Relaxed structures from a DFT study of the P vacancy at the P core of the 90° Shockley partial in InP (F-43m)

They can include metastable forms and reference structures, such as a clean host or a free molecule. Learned potentials proposed many of the starting structures, and made any amorphous part.

The defect in the dipole's cell (In288P287, charge -2, net moment 1 μB), relaxed in r2SCAN:
575
Lattice="20.4103 -20.5032 0.021 22.9027 20.5032 -0.0398 0 0 16.707" pbc="T T T"
P 21.216 -17.526 0.018
In 23.611 -16.667 0.017
P 16.282 -14.093 0.012
In 18.697 -13.241 0.012
P 11.42 -10.669 0.02
P 18.676 -10.677 0.006
P 21.14 -7.262 0
In 30.676 -6.473 0.007
In 8.949 -6.374 0.019
P 8.849 -3.817 0.02
In 3.954 -2.986 0.016
P 39.63 -0.437 -0.006
In 1.096 0.42 0.021
In 8.186 0.4 0.04
In 37.174 0.384 0.017
P 36.876 2.954 -0.017
In 39.281 3.843 -0.019
In 17.385 3.906 -0.01
P 31.9 6.346 0.013
P 24.612 6.414 -0.015
P 17.444 6.45 0
In 27.041 7.247 -0.01
In 34.317 7.245 -0.008
In 19.836 7.29 -0.011
P 12.646 9.793 -0.016
P 19.838 9.841 0.004
P 27.059 9.813 -0.01
In 15.03 10.662 0.035
In 22.236 10.696 -0.01
In 29.481 10.666 0.007
P 29.441 13.233 -0.011
P 22.174 13.253 -0.005
In 17.349 14.089 0.025
In 24.58 14.101 -0.015
P 24.445 16.657 -0.022
In 19.58 17.52 0.006
P 37.62 -3.865 0.067
P 3.526 -0.447 0.078
In 31.936 3.757 0.053
P 14.973 13.211 0.102
In 33.029 -2.925 0.248
In 14.553 0.593 0.195
In 33.19 0.055 1.307
In 12.063 0.592 1.462
P 12.754 -3.722 1.929
In 12.671 -6.303 2.031
P 30.457 -0.537 1.965
P 35.841 -0.463 2.045
P 22.983 -0.428 2.05
In 25.447 0.425 1.984
P 11.432 3.036 2.013
P 25.741 2.98 2.043
In 28.217 3.784 2.034
In 6.757 3.891 2.036
In 13.793 3.943 2.044
In 9.069 7.28 2.027
P 17.618 -17.505 2.105
In 20.025 -16.654 2.107
P 19.914 -14.096 2.098
P 27.086 -14.066 2.067
In 15.033 -13.268 2.102
In 22.319 -13.244 2.094
P 15.04 -10.685 2.094
P 22.288 -10.685 2.088
P 29.451 -10.683 2.071
In 31.861 -9.883 2.086
In 10.216 -9.777 2.116
In 17.464 -9.823 2.096
In 24.688 -9.819 2.087
P 31.834 -7.351 2.089
P 17.519 -7.255 2.098
P 24.729 -7.264 2.081
P 10.23 -7.185 2.104
In 19.947 -6.401 2.09
In 27.134 -6.41 2.079
P 27.263 -3.857 2.063
P 5.217 -3.824 2.115
P 20.107 -3.841 2.092
In 22.537 -2.965 2.072
In 29.668 -2.99 2.062
In 36.41 -2.959 2.144
In 7.64 -2.921 2.146
In 15.283 -2.928 2.057
P 15.916 -0.442 2.115
In 4.778 0.424 2.141
In 18.291 0.427 2.101
In 40.819 0.441 2.069
P 33.151 2.664 2.061
P 4.394 2.972 2.079
P 18.516 2.986 2.076
In 35.546 3.71 2.058
In 20.912 3.856 2.073
P 35.523 6.317 2.065
P 21.01 6.415 2.078
P 28.266 6.363 2.064
P 13.845 6.476 2.077
In 30.712 7.19 2.125
In 16.246 7.278 2.087
In 23.415 7.277 2.073
P 16.238 9.823 2.11
P 23.437 9.838 2.079
P 30.715 9.787 2.09
In 18.627 10.683 2.09
In 25.852 10.688 2.077
P 18.566 13.233 2.099
P 25.808 13.252 2.076
In 20.953 14.098 2.084
In 28.226 14.117 2.079
P 20.814 16.651 2.077
In 23.203 17.511 2.063
P 22.826 20.057 2.062
In 34.179 -6.411 2.209
P 7.235 -0.382 2.258
P 34.064 -3.864 2.383
P 12.324 -0.422 3.855
In 29.063 0.353 3.943
In 26.118 -2.977 4.137
In 11.643 -2.887 4.088
P 26.585 -0.451 4.077
P 39.615 -0.423 4.136
In 37.142 0.436 4.058
P 29.412 2.897 4.134
P 14.93 2.972 4.116
P 7.88 3.1 4.146
In 24.532 3.846 4.13
In 39.284 3.846 4.15
In 10.271 3.935 4.112
P 10.261 6.477 4.117
In 27.054 7.257 4.143
P 21.225 -17.521 4.194
In 23.625 -16.666 4.191
P 16.287 -14.094 4.186
P 23.509 -14.111 4.182
In 25.903 -13.255 4.172
In 18.701 -13.243 4.185
P 11.42 -10.703 4.192
P 18.681 -10.682 4.179
P 25.856 -10.703 4.172
In 28.254 -9.87 4.163
In 13.829 -9.78 4.173
In 21.094 -9.828 4.176
P 21.145 -7.269 4.171
P 28.251 -7.333 4.169
P 13.858 -7.19 4.152
In 30.659 -6.561 4.184
In 16.309 -6.368 4.182
In 23.552 -6.399 4.164
In 9.027 -6.246 4.195
P 30.633 -4.052 4.161
P 37.66 -3.867 4.188
P 16.434 -3.803 4.187
P 23.704 -3.844 4.154
P 9.063 -3.637 4.203
In 3.927 -2.995 4.192
In 18.904 -2.963 4.172
P 3.531 -0.451 4.184
P 19.378 -0.432 4.226
In 1.121 0.428 4.168
In 14.723 0.399 4.19
In 21.815 0.434 4.161
P 22.104 2.988 4.152
P 36.865 2.99 4.156
In 31.955 3.514 4.199
In 17.318 3.837 4.155
P 31.923 6.19 4.18
P 17.41 6.397 4.172
P 24.626 6.413 4.151
In 34.303 7.2 4.154
In 12.658 7.293 4.164
In 19.806 7.259 4.164
P 12.641 9.83 4.169
P 19.822 9.815 4.172
P 27.085 9.833 4.156
In 15.038 10.658 4.194
In 22.219 10.681 4.167
In 29.511 10.71 4.164
P 14.997 13.199 4.231
P 22.163 13.238 4.169
P 29.508 13.298 4.159
In 17.367 14.088 4.184
In 24.567 14.09 4.161
P 24.426 16.646 4.154
In 19.607 17.536 4.157
In 8.358 0.58 4.388
In 32.875 -2.979 4.524
P 32.19 -0.549 5.161
In 10.846 0.583 5.653
P 30.149 -0.675 6.007
P 20.113 -3.846 6.247
In 29.561 -3.149 6.245
In 22.542 -2.973 6.24
P 36.158 -0.483 6.206
P 22.998 -0.439 6.233
In 25.43 0.438 6.175
In 40.844 0.437 6.207
P 11.438 3.031 6.175
P 18.493 2.981 6.247
P 25.722 2.989 6.221
In 20.903 3.842 6.234
In 28.179 3.813 6.192
In 13.828 3.856 6.219
P 13.839 6.413 6.233
P 21.004 6.405 6.249
P 28.256 6.382 6.23
In 30.709 7.185 6.227
In 9.069 7.274 6.218
In 23.412 7.263 6.237
P 30.713 9.784 6.241
In 25.847 10.673 6.241
P 25.796 13.235 6.246
In 28.212 14.096 6.238
P 20.818 16.653 6.244
In 23.208 17.517 6.245
P 22.869 20.071 6.23
P 17.605 -17.512 6.285
In 20.017 -16.663 6.284
P 19.906 -14.103 6.277
P 27.085 -14.072 6.275
In 22.312 -13.255 6.272
In 15.068 -13.228 6.272
P 15.053 -10.657 6.259
P 22.276 -10.696 6.268
P 29.451 -10.685 6.256
In 31.854 -9.87 6.282
In 10.216 -9.786 6.273
In 17.478 -9.815 6.265
In 24.675 -9.836 6.257
P 17.53 -7.254 6.255
P 24.7 -7.285 6.259
P 31.845 -7.336 6.289
P 10.228 -7.192 6.278
In 27.103 -6.46 6.258
In 19.955 -6.402 6.257
In 12.667 -6.307 6.263
P 5.194 -3.852 6.27
P 27.167 -3.915 6.253
P 12.74 -3.72 6.27
In 36.502 -3.025 6.289
In 7.606 -2.928 6.269
In 15.248 -2.913 6.297
P 6.987 -0.438 6.321
In 4.616 0.417 6.309
In 18.133 0.434 6.299
P 4.382 2.977 6.267
In 35.65 3.825 6.277
In 6.756 3.881 6.261
P 35.561 6.395 6.253
In 16.23 7.262 6.259
P 16.232 9.812 6.279
P 23.431 9.825 6.251
In 18.625 10.666 6.26
P 18.573 13.217 6.261
In 20.957 14.098 6.257
In 34.233 -6.501 6.358
P 15.67 -0.377 6.413
P 33.257 2.882 6.396
P 34.184 -3.971 6.457
In 33.818 0.37 6.841
P 10.574 -0.439 8.032
P 26.62 -0.439 8.249
In 29.109 0.403 8.162
In 37.353 0.395 8.247
In 25.896 -13.207 8.348
P 25.873 -10.659 8.348
In 28.279 -9.823 8.342
P 28.303 -7.273 8.347
P 13.893 -7.232 8.328
In 16.333 -6.396 8.348
In 23.542 -6.401 8.347
P 16.487 -3.841 8.341
P 23.684 -3.841 8.341
In 18.934 -2.982 8.34
In 26.093 -2.964 8.331
In 11.267 -2.908 8.261
P 39.751 -0.452 8.331
P 19.384 -0.449 8.331
In 21.798 0.439 8.3
P 7.936 2.975 8.327
P 22.087 2.991 8.325
P 29.399 2.952 8.284
P 15.011 3.105 8.33
In 39.29 3.848 8.346
In 10.297 3.887 8.275
In 17.386 3.907 8.34
In 24.513 3.852 8.307
P 10.257 6.434 8.298
P 24.612 6.412 8.328
P 17.443 6.453 8.348
In 12.659 7.246 8.32
In 27.04 7.246 8.319
In 34.311 7.238 8.339
In 19.836 7.29 8.341
P 12.648 9.785 8.331
P 27.057 9.813 8.333
In 22.234 10.693 8.342
In 29.482 10.66 8.327
P 29.439 13.229 8.329
P 22.172 13.25 8.348
In 24.579 14.097 8.338
P 24.444 16.654 8.334
In 19.626 17.495 8.348
P 21.22 -17.525 8.375
In 23.615 -16.664 8.372
P 16.28 -14.092 8.368
P 23.513 -14.103 8.361
In 18.698 -13.242 8.366
P 11.417 -10.675 8.372
P 18.673 -10.678 8.36
In 13.84 -9.805 8.353
In 21.088 -9.826 8.355
P 21.132 -7.265 8.353
In 8.947 -6.375 8.367
In 30.708 -6.438 8.371
P 30.788 -3.882 8.356
P 37.682 -3.924 8.372
P 8.847 -3.818 8.371
In 3.954 -2.989 8.371
P 3.535 -0.448 8.438
In 1.111 0.422 8.392
In 8.182 0.399 8.395
P 36.884 2.936 8.364
In 31.883 3.756 8.39
P 31.89 6.343 8.357
P 19.834 9.842 8.353
In 15.04 10.633 8.378
P 14.998 13.175 8.432
In 17.381 14.036 8.358
In 14.557 0.591 8.547
In 33.195 -3.086 8.621
P 33.954 -0.632 9.292
In 12.065 0.59 9.813
P 36.004 -0.628 10.185
P 12.756 -3.718 10.281
P 30.026 -0.504 10.333
In 25.381 0.443 10.326
P 27.084 -14.069 10.421
In 22.317 -13.246 10.448
P 15.034 -10.69 10.449
P 22.284 -10.688 10.441
P 29.447 -10.691 10.426
In 31.859 -9.909 10.436
In 17.459 -9.828 10.449
In 24.684 -9.825 10.439
P 31.843 -7.378 10.441
P 24.717 -7.271 10.433
In 19.939 -6.405 10.442
In 27.119 -6.425 10.428
In 12.672 -6.297 10.383
P 27.223 -3.869 10.414
P 20.09 -3.844 10.444
In 22.515 -2.968 10.423
In 29.625 -3.045 10.428
In 15.286 -2.926 10.409
P 22.941 -0.428 10.402
P 4.394 2.97 10.435
P 11.433 3.033 10.365
P 18.519 2.988 10.428
P 25.714 2.99 10.394
In 35.534 3.703 10.436
In 28.176 3.814 10.39
In 6.757 3.887 10.39
In 13.795 3.938 10.396
In 20.916 3.855 10.424
P 35.507 6.31 10.422
P 21.011 6.415 10.431
P 28.248 6.386 10.412
P 13.846 6.471 10.428
In 30.679 7.245 10.438
In 9.067 7.273 10.38
In 16.249 7.27 10.442
In 23.419 7.272 10.423
P 23.437 9.835 10.433
P 30.706 9.827 10.428
In 18.631 10.671 10.449
In 25.853 10.684 10.427
P 25.806 13.249 10.43
In 20.958 14.088 10.443
In 28.225 14.111 10.426
P 20.82 16.643 10.444
In 23.209 17.506 10.425
P 22.831 20.053 10.431
P 17.625 -17.51 10.466
In 20.032 -16.655 10.465
P 19.912 -14.099 10.453
In 15.025 -13.274 10.457
In 10.217 -9.765 10.463
P 17.513 -7.26 10.452
P 10.231 -7.176 10.455
P 5.215 -3.828 10.47
In 36.509 -3.143 10.485
In 7.639 -2.923 10.5
P 15.924 -0.44 10.466
In 4.777 0.422 10.505
In 18.301 0.428 10.451
In 40.828 0.44 10.45
P 33.021 2.882 10.546
P 16.241 9.814 10.467
P 18.571 13.222 10.462
In 34.223 -6.545 10.572
P 7.234 -0.384 10.615
P 34.16 -4.017 10.749
In 32.33 0.41 10.967
P 12.33 -0.42 12.208
In 11.646 -2.885 12.442
In 28.827 0.421 12.372
In 23.627 -16.669 12.547
P 16.273 -14.111 12.54
P 23.506 -14.114 12.536
In 18.691 -13.255 12.538
In 25.9 -13.259 12.526
P 11.422 -10.675 12.544
P 18.674 -10.692 12.532
P 25.851 -10.708 12.525
In 28.249 -9.88 12.518
In 13.834 -9.767 12.527
In 21.086 -9.835 12.529
P 21.134 -7.276 12.524
P 28.24 -7.342 12.518
P 13.861 -7.181 12.505
In 30.654 -6.603 12.53
In 16.311 -6.364 12.536
In 23.54 -6.405 12.517
In 9.029 -6.241 12.548
P 30.634 -4.087 12.496
P 16.433 -3.799 12.543
P 23.676 -3.849 12.507
In 18.903 -2.962 12.53
In 26.083 -2.986 12.494
P 3.523 -0.456 12.546
P 26.438 -0.441 12.464
P 39.534 -0.439 12.468
In 1.11 0.422 12.543
In 14.729 0.4 12.543
In 21.811 0.436 12.531
In 37.033 0.403 12.468
P 29.358 2.945 12.502
P 14.933 2.973 12.47
P 22.1 2.989 12.51
P 36.844 2.96 12.51
P 7.88 3.096 12.499
In 17.323 3.836 12.51
In 24.525 3.848 12.497
In 39.276 3.827 12.502
In 10.272 3.93 12.464
P 17.412 6.396 12.531
P 24.626 6.414 12.508
P 10.26 6.47 12.47
In 34.312 7.237 12.512
In 12.658 7.28 12.517
In 19.809 7.258 12.522
In 27.052 7.263 12.508
P 12.643 9.815 12.521
P 19.821 9.817 12.538
P 27.084 9.838 12.513
In 22.221 10.678 12.525
In 29.506 10.723 12.518
P 22.161 13.236 12.534
P 29.508 13.308 12.512
In 24.567 14.087 12.52
P 24.423 16.644 12.52
In 19.61 17.527 12.524
P 21.229 -17.526 12.551
P 37.673 -3.896 12.604
P 9.065 -3.633 12.557
In 3.926 -3 12.551
P 19.375 -0.431 12.586
In 31.844 3.809 12.611
P 31.872 6.383 12.551
In 15.046 10.624 12.567
P 15.009 13.159 12.629
In 17.375 14.056 12.561
In 8.362 0.577 12.742
In 32.921 -3.132 12.82
P 32.221 -0.65 13.393
In 10.85 0.582 14.007
P 30.165 -0.655 14.265
P 11.439 3.031 14.53
P 17.6 -17.52 14.632
In 20.013 -16.67 14.634
P 19.9 -14.109 14.629
P 27.083 -14.076 14.628
In 22.307 -13.258 14.625
In 15.067 -13.226 14.627
P 15.054 -10.655 14.611
P 22.272 -10.698 14.62
P 29.448 -10.692 14.608
In 31.854 -9.887 14.632
In 10.219 -9.771 14.634
In 17.479 -9.815 14.619
In 24.671 -9.836 14.609
P 31.837 -7.355 14.639
P 17.531 -7.254 14.61
P 24.696 -7.284 14.609
P 10.231 -7.181 14.633
In 27.099 -6.456 14.607
In 19.956 -6.402 14.613
In 12.671 -6.3 14.618
P 5.198 -3.854 14.627
P 27.165 -3.906 14.592
P 20.112 -3.846 14.605
P 12.742 -3.715 14.625
In 29.562 -3.147 14.562
In 22.54 -2.974 14.608
In 7.609 -2.928 14.624
P 36.016 -0.484 14.609
P 22.984 -0.438 14.614
In 25.407 0.448 14.612
In 40.753 0.422 14.577
P 4.384 2.974 14.621
P 18.494 2.982 14.604
P 25.711 2.997 14.596
In 20.903 3.842 14.596
In 28.165 3.82 14.596
In 35.615 3.833 14.621
In 6.758 3.878 14.615
In 13.829 3.856 14.574
P 13.84 6.412 14.59
P 21.006 6.404 14.606
P 28.247 6.392 14.604
P 35.557 6.405 14.602
In 9.068 7.267 14.571
In 16.232 7.258 14.622
In 23.415 7.263 14.598
In 30.676 7.254 14.644
P 23.435 9.825 14.608
P 30.704 9.833 14.615
In 18.623 10.673 14.628
In 25.85 10.672 14.603
P 25.8 13.234 14.603
In 20.95 14.104 14.62
In 28.216 14.094 14.598
P 20.803 16.662 14.623
In 23.195 17.521 14.606
P 22.807 20.07 14.584
In 34.212 -6.492 14.729
In 36.451 -3.017 14.669
In 15.251 -2.91 14.654
P 6.99 -0.439 14.676
In 4.619 0.415 14.663
In 18.134 0.434 14.659
P 33.192 2.977 14.656
P 16.234 9.808 14.657
P 18.565 13.226 14.653
P 15.67 -0.374 14.769
P 34.132 -3.953 14.864
In 33.65 0.457 15.194
P 10.576 -0.439 16.386
In 11.268 -2.908 16.617
P 26.716 -0.443 16.615
In 29.268 0.354 16.61
P 29.446 2.928 16.638
In 10.298 3.89 16.629
P 23.507 -14.108 16.713
In 25.891 -13.215 16.701
P 25.862 -10.669 16.7
In 13.843 -9.801 16.707
In 21.09 -9.824 16.71
In 28.266 -9.84 16.694
P 28.275 -7.295 16.696
P 13.895 -7.229 16.682
In 16.335 -6.394 16.703
In 23.551 -6.397 16.704
P 30.712 -3.938 16.674
P 16.489 -3.84 16.697
P 23.707 -3.838 16.696
In 18.937 -2.982 16.7
In 26.123 -2.958 16.694
P 19.382 -0.449 16.694
In 21.794 0.439 16.68
P 7.938 2.976 16.681
P 22.087 2.99 16.688
P 15.01 3.106 16.687
In 24.512 3.854 16.685
P 10.259 6.437 16.653
In 12.659 7.253 16.676
